DFT results

formula	space group	system	method	remark	net spin magnetic moment per cell [Bohr magnetons]	largest atomic spin magnetic moment [Bohr magnetons]
orthorhombic ordered HfSn0.5Ge0.5O4	Pmmm, orthorhombic	N-for-O substitution (N_O) (next to 1 Hf and 2 Sn), site fraction 1/24	mTASK	-	1	0.663
trigonal ordered CsLaS0.5Se1.5	P3m1, trigonal	As-for-Se substitution (As_Se) (site 3 of 3), site fraction 1/12	DFT-r2SCAN	-	1	0.559
orthorhombic ordered Sc0.75Ga0.25N	Pmmm, orthorhombic	Si-for-N substitution (Si_N) (site 4 of 5), 3.12% Si doping	DFT-r2SCAN	-	1	0.253
HfTiGe2O8	Imm2	neutral H interstitial, 24-atom cell	r²SCAN+D3(BJ)-ATM	doubtful	0.286	0.441